{"formula": "orthorhombic MnFe2Ge3", "sg": "Cmmm", "xc": "vdW-DF-cx", "electronic DOS in a window of about ±0.2 eV centered on the Fermi energy [states/eV per atom]": 0.682, "spin polarisation of the electronic states near the Fermi level [%]": -48.32, "maximum spin magnetic moment on a single atom [μ_B]": 2.026}